Simulation summary

formula & symmetry & case & functional & result \\
\hline
Mg2PdIn2 & P4mm & - & r2SCAN+rVV10 & total magnetic moment per atom 0.00 μB per atom \\
Rb$_2$Au$_2$Cd & No. 15 & - & DFT (r2SCAN) & lowest plasma frequency ω$_p$ along any direction 2.52 eV; intraband plasma frequency maximised over crystal directions 4.35 eV; r.m.s. velocity on the Fermi surface 6.02 10⁵ m/s; resistivity scaling figure of merit ρ$_0$ × λ 29.3 10⁻¹⁶ Ω m²; minimum ρλ over the transport axes 18.3 10⁻¹⁶ Ω m²; (ρλ)_max (worst axis) 45.4 10⁻¹⁶ Ω m² \\
Li$_2$Ni$_3$P & No. 164 & - & DFT (PBE) & total magnetic moment per atom 0.00 μB per atom \\
wurtz-stannite Li$_2$CdSiS$_4$ & - & - & DFT (r2SCAN) & mean atomic volume 20.7 A^3/atom \\
CsZnSb & P-6m2 & - & at 0 K, r2SCAN+rVV10 & maximum r$_{ij}$^S 3.56 pm/V; maximum n³r (clamped) 136.3 pm/V; constant-strain n³r normalised by the permittivity along the field for the most favourable direction 9.42 pm/V \\
CuGaO2 & R-3m & temperature: 300, grain: 20 & Boltzmann equation in PET-MAD, on a structure that the potential relaxed and DFT didn't & wave-like tunneling fraction of κ$_L$ at room temperature from the Boltzmann transport equation with a machine learning potential 1 %; Γ$_{4ph}$/Γ$_{total}$ of heat-carrying modes (300 K, BTE, ML potential) 17 %; mean free path above which phonons carry half of the heat at room temperature (Boltzmann transport, machine-learned potential) 90.5 nm; κ$_l$,avg (grain size 20 nm, 300 K, MLIP-BTE) 7.49 W/(m K) \\
ZrSnTe & P4/nmm & - & r2SCAN+rVV10 & mean atomic volume 24.2 A^3/atom \\
ilmenite-type LiAsO$_3$ & No. 148 & - & a calculation of effective masses (r2SCAN on HSE06's structure, without spin-orbit coupling) & direction-averaged hole mass 4.97 m0; electron DOS mass 0.56 m0; smallest principal value of the conduction-band effective mass tensor 0.49 m0; effective electron mass m$_n$* in the direction of largest mass 0.80 m0; splitting between the lowest and next conduction bands at the conduction band minimum 2.07 eV; valence-band DOS effective mass 16.20 m0 \\